{"formula": "MnP-type CrP", "sg": "Pnma", "xc": "PET-OMat-S (machine-learned potential)", "bulk modulus K [GPa]": 162}
{"formula": "Pb3SiSe", "sg": "P3m1", "xc": "PBE", "single-crystal elastic constant C33 [GPa]": 24.77, "single-crystal elastic constant C44 [GPa]": 3.28}
{"formula": "MnGaAlS4", "case": "freestanding sheet", "xc": "PBEsol", "remark": "not the ground state; doubtful", "work function [eV]": 3.7}
{"formula": "HfZr2WCl12", "sg": "R-3m", "xc": "PET-MAD-S 1.6 (machine-learned potential)", "enthalpy of formation [eV/atom]": -1.5}
{"formula": "WMoSe6", "sg": "Pmma", "case": "under 2 GPa pressure", "xc": "MACE-MPA-0+D3(BJ) (machine-learned potential)", "average volume per atom [Å³ per atom]": 31}
{"formula": "Mg3GeO4", "sg": "Cm", "xc": "LDA", "remark": "doubtful: it includes the strain energy of another functional's geometry", "enthalpy of formation [eV/atom]": -2.5}
{"formula": "β-quartz GeO2", "sg": "P6222", "xc": "HSE06@PBE", "theoretical smallest direct gap [eV]": 5.197, "measured": "GeO2 (rutile, P42/mnm): band gap 4.68 eV"}
{"formula": "PtSi", "sg": "P63/mmc", "case": "under 12 GPa pressure", "xc": "LDA", "mean density of states in a window of roughly ±0.2 eV centred on E_F [states/eV per atom]": 0.339, "average band velocity magnitude at E_F [10⁵ m/s]": 9.007, "enthalpy difference with respect to the Pnma structure [meV atom⁻¹]": 181.8}